First-principles data

beta-YF3, hydrogen on the fluorine site (H_{F}), 8d lattice site, coordination shell of 3 yttrium and 8 fluorine atoms, mean neighbour distance 2.55 Å by r2SCAN → local moment on the H atom (charge -1, in its PAW sphere) 0.00 μB, local moment on the H atom (charge -3, in its PAW sphere) 0.00 μB